Computed values

Q: What does DFT (PBEsol) give for a 2D sheet of CdGe$_5$O$_6$ (remark: doubtful)?
A: The ionisation energy is 4.88 eV.

Task: estimate the PBEsol+SOC result for a 2D sheet of CeNI.
Answer: ionisation energy 5.76 eV

Q: What does r²SCAN+rVV10 give for a 2D sheet of ordered WS$_{1.5}$Te$_{0.5}$ (remark: doubtful)?
A: The ionisation energy is 6.03 eV.

Q: What does DFT (LDA) give for a 2D sheet of BiSb$_3$SeTe$_5$ (+2% in-plane uniaxial strain perpendicular to the shortest lattice vector) (remark: doubtful)?
A: The ionisation energy is 5.33 eV.

Task: estimate the DFT (PBEsol) result for a 2D sheet of ordered As$_2$S$_{1.5}$Te$_{1.5}$ (remark: doubtful).
Answer: ionisation energy 5.88 eV

Q: What does DFT (PBEsol) give for a 2D sheet of ordered AlTe$_{0.5}$Se$_{0.5}$ (remark: doubtful)?
A: The ionisation energy is 5.34 eV.

Task: estimate the DFT (LDA) result for a sheet of GeBiSbTe4 (remark: doubtful).
Answer: ionisation energy 5.35 eV

Q: What does hybrid DFT (HSE06) give for a sheet of AmOBr?
A: The ionisation energy is 6.86 eV.

Task: estimate the SCAN result for a 2D sheet of InGa$_2$TeSe$_2$ (ε$_{yy}$ = +3%, other strain components zero, y in-plane and ⊥ shortest lattice vector) (remark: doubtful).
Answer: ionisation energy 5.50 eV

Q: What does DFT (r2SCAN) give for a 2D sheet of Sb$_2$Te$_3$ (diantimony tritelluride)?
A: The ionisation energy is 4.98 eV.

Q: What does HSEsol give for a 2D sheet of ordered GeS$_{1.5}$Se$_{0.5}$?
A: The ionisation energy is 6.40 eV.

Task: estimate the hybrid DFT (HSE06) result for a sheet of SnS2.
Answer: ionisation energy 7.41 eV

Task: estimate the AM05 result for a 2D sheet of AgAs$_2$BiSe$_6$ (remark: doubtful).
Answer: ionisation energy 5.59 eV

Q: What does DFT (r2SCAN) give for a sheet of Zr2S3Se?
A: The ionisation energy is 6.46 eV.

Q: What does HSE06@PBE give for a 2D sheet of Sn$_3$S$_4$Se$_2$ (biaxially strained in plane by +0.75%)?
A: The ionisation energy is 6.76 eV.

Q: What does HSE03 give for a sheet of PbFCl?
A: The ionisation energy is 7.92 eV.

Q: What does hybrid DFT (HSE06) give for a 2D sheet of HfSn$_2$Se$_6$?
A: The ionisation energy is 6.45 eV.

Q: What does DFT (LDA) give for a sheet of ordered GaTe0.25Se0.25S0.5 (uniaxial strain of +1.5% parallel to the shortest primitive vector, no Poisson relaxation) (remark: doubtful)?
A: The ionisation energy is 5.91 eV.

Task: estimate the DFT (PBEsol) result for a 2D sheet of ordered GeSe$_{0.5}$Te$_{0.5}$ (biaxially strained in plane by +1.5%) (remark: doubtful).
Answer: ionisation energy 4.40 eV

Q: What does hybrid DFT (HSE06) give for a 2D sheet of WS$_2$ (tungsten(IV) sulfide) (biaxially strained in plane by -1%)?
A: The ionisation energy is 6.21 eV.

Q: What does DFT (r2SCAN) give for a 2D sheet of ZrO$_2$ (zirconium(IV) oxide)?
A: The ionisation energy is 8.18 eV.

Q: What does DFT (LDA) give for a 2D sheet of Hg$_6$TeS$_3$Se$_2$ (biaxially strained in plane by +2.4%) (remark: doubtful)?
A: The ionisation energy is 5.74 eV.

Q: What does hybrid DFT (HSE06) give for a 2D sheet of ordered SnSe$_{0.5}$Te$_{0.5}$ (biaxially strained in plane by -2.4%)?
A: The ionisation energy is 3.86 eV.

Q: What does vdW-DF2 give for a 2D sheet of ScGeBiTe$_4$ (remark: doubtful)?
A: The ionisation energy is 6.20 eV.

Q: What does DFT (r2SCAN) give for a 2D sheet of AlSe (aluminium monoselenide) (biaxially strained in plane by +2%)?
A: The ionisation energy is 5.94 eV.

Q: What does DFT (PBEsol) give for a 2D sheet of Pt$_3$S$_2$Te$_2$Se$_2$?
A: The ionisation energy is 5.15 eV.

Task: estimate the LAK result for a 2D sheet of GaB$_3$N$_2$P$_2$ (-2% in-plane uniaxial strain perpendicular to the shortest lattice vector) (remark: doubtful: the cell may not be fully relaxed).
Answer: ionisation energy 5.42 eV

Q: What does DFT (r2SCAN) give for a 2D sheet of SnInScTe$_4$ (remark: doubtful)?
A: The ionisation energy is 4.80 eV.

Task: estimate the DFT (LDA) result for a sheet of NbReSe4.
Answer: ionisation energy 5.58 eV

Q: What does DFT (LDA) give for a 2D sheet of BiOI (bismuth(III) oxyiodide) (biaxially strained in plane by +1.5%)?
A: The ionisation energy is 6.55 eV.

Task: estimate the DFT (PBEsol) result for a 2D sheet of AgSb$_2$BiSe$_6$ (remark: doubtful).
Answer: ionisation energy 5.28 eV

Task: estimate the HSE03 result for a 2D sheet of CuCl$_2$ (copper dichloride) (remark: doubtful: this k-mesh is coarse for a metal).
Answer: ionisation energy 7.78 eV